First-principles data

| Crystal | Space group | Method | Remark | Result |
|---|---|---|---|---|
| InGaNSb | R3m, rhombohedral | PET-OMat-S (machine-learned potential) | - | volume 22.4 Å³/atom |
| CdZn₅S₃Se₃ | P3m1, trigonal | GLLB-SC | - | mean electron effective mass 0.15 m_e |
| Ba₂TiPbO₆ | P4/mmm, tetragonal | r²SCAN | - | volume 14.3 Å³/atom |
| Au4InSn | C2 | PET-MAD-S 1.6 (machine-learned potential) | doubtful | volume 21.0 Å³/atom |